DFT results

With scalar-relativistic r²SCAN, we obtain for the S–Se pair (neutral atoms, isolated) (lowest electronic state found, spin-unrestricted) a number of unpaired electrons (n_α − n_β) at r = 1.1 Å of 2, a number of unpaired electrons (n_α − n_β) at r = 1.2 Å of 2, a number of unpaired electrons (n_α − n_β) at r = 1.3 Å of 2, a number of unpaired electrons (n_α − n_β) at r = 1.4 Å of 2, a number of unpaired electrons (n_α − n_β) at r = 1.5 Å of 2 and a number of unpaired electrons (n_α − n_β) at r = 1.6 Å of 2.